First-principles data

We ran r²SCAN on Li2HgSnTe4 [I-4, No. 82] and found that its magnetic moment per atom is 0.00 Bohr magnetons per atom.
We ran r²SCAN on LaTmO2Te [I4mm, No. 107] and found that its shear modulus G is 29 GPa and its modulus of elasticity in tension is 77 GPa.
When Hf16NiAg8Te7 [P4mm, No. 99] is calculated with r²SCAN, the formation energy per atom is -0.38 eV per atom.
We ran r²SCAN on the D03-ordered Fe3Co(110) surface (slab: large) and found that its H adsorption energy (r2SCAN) is -0.77 eV, its N adsorption energy (r2SCAN) is -1.03 eV and its hydrogen adsorption energy minus nitrogen adsorption energy with the r2SCAN meta-GGA functional is 0.26 eV.
We ran r²SCAN on MnCo3NiAl5 [R3m, No. 160] and found that its shear modulus G is 93 GPa and its modulus of elasticity in tension is 234 GPa.
We ran r²SCAN on KU2N2Te2 [I4/mmm, No. 139] and found that its volumetric mass density is 8.01 g/cm³, its energy relative to competing phases is -70 meV atom⁻¹, its atomisation energy per atom is 5.25 eV per atom and its total density of states (TDOS) at E_F is 0.42 per eV per atom.
When hexagonal Gd2O3 [P-3m1, No. 164] is calculated with r²SCAN, the volumetric mass density is 8.48 g/cm³, the energy relative to competing phases is 30 meV atom⁻¹ and the atomisation energy per atom is 7.00 eV per atom. In experiments on Gd2O3 (Ia-3), the density is 7.4 g/cm³ (approximate).
We ran r²SCAN on PtRhO4 [P2/m] and found that its average volume per atom is 10.6 A^3/atom.
When LaNi4B [P6/mmm] is calculated with r²SCAN, the formation energy per atom is -0.38 eV per atom.
We ran r2SCAN+rVV10 on the AgIn2AlSb2Te2(001) surface [P-4m2, No. 115] and found that its ionisation energy is 5.35 eV.
When Lu16Ti15SbO56 [R-3m, No. 166] is calculated with r²SCAN, the formation energy per atom is -3.52 eV per atom.
When Na3MgP2O6N [C2221, No. 20] is calculated with HSE06, the theoretical smallest valence-to-conduction band separation at the same k-point is 5.64 eV.
When CuBe2GaTe4 [I-4, No. 82] is calculated with r²SCAN, the magnetic moment per atom is 0.00 Bohr magnetons per atom.
We ran r²SCAN on Al23Ge6MoO48 [Pm, No. 6] and found that its average volume per atom is 10.0 A^3/atom.
We ran r2SCAN+rVV10 on Ti2Si3Se [Cmcm] and found that its magnetic moment per atom is 0.00 Bohr magnetons per atom.
We ran r2SCAN+rVV10 on NaW3S7 [P1, No. 1] and found that its average volume per atom is 23.5 A^3/atom.
When LaRu2SnN [Cmcm, No. 63] is calculated with r²SCAN, the shear modulus G is 50 GPa and the modulus of elasticity in tension is 134 GPa.
We ran HSE06 on α-Y2Si2O7 [P-1] and found that its theoretical smallest valence-to-conduction band separation at the same k-point is 6.14 eV.
We ran r²SCAN on Sc3Hf2N4 [C2/m] and found that its formation energy per atom is -1.88 eV per atom.
We ran HSE06 on BiB3S6 [P63/m] and found that its theoretical smallest valence-to-conduction band separation at the same k-point is 2.88 eV and its theoretical SOC-corrected band gap is 2.05 eV.
We ran r²SCAN on the In3AlP4(331) surface [P-43m, No. 215] (remark: may be polar) and found that its surface energy σ is 0.99 J/m^2.
When DyAgS2 [R-3m, No. 166] is calculated with HSE06 (remark: 4f moments left out), the magnetic moment per atom is 0.00 Bohr magnetons per atom.
We ran EOM-CCSD on K3Mg2F7 [I4/mmm, No. 139] and found that its F-centre mean absorption energy ⟨E_abs⟩ (EOM-CCSD) is 3.98 eV, its EOM-CCSD excitation energy of the lowest F-center sub-band is 3.84 eV and its energy splitting ΔE of the F center's optical absorption band in EOM-CCSD is 0.41 eV.
When the Fe2Mo3O12(001) surface [P-1, No. 2] is calculated with r2SCAN+U+rVV10, the surface energy σ is 0.53 J/m^2.
We ran HSE06, as a correction to r2SCAN+rVV10 on the Ba3AlHO4(112) surface [I4/mcm, No. 140] (remark: about 2.1 eV more on a face of like energy) and found that its IP (HSE06) is 3.43 eV and its EA (HSE06) is -1.67 eV.
When (AsH3)(H2S)7(As4S4)4 [P1, No. 1] is calculated with r2SCAN+rVV10, without spin-orbit coupling, averaged at 300 K, over all directions, the average effective mass of holes is 2.76 mₑ.
We ran HSE06 on ZnSnP2 [P-4m2, No. 115] and found that its theoretical bandgap energy is 1.29 eV. Experimentally, ZnSnP2 (I-42d) has a band gap of 1.66 eV.
We ran r²SCAN on the NdGaN2(211) surface [I-42d, No. 122] and found that its surface energy σ is 1.43 J/m^2.
When the Li2TiN2(011) surface [Ibca, No. 73] is calculated with r²SCAN, the surface energy σ is 1.70 J/m^2.
When ZnAlSbTe [P2221, No. 17] is calculated with r²SCAN, the volumetric mass density is 4.87 g/cm³ and the atomisation energy per atom is 2.84 eV per atom.
We ran r2SCAN+rVV10 on Cs2(N3)I [P4/mbm, No. 127] and found that its bulk modulus is 17 GPa.
When the NiCu2Be2(100) surface [P4/mbm, No. 127] (no spin) is calculated with r²SCAN, the surface energy σ is 2.14 J/m^2.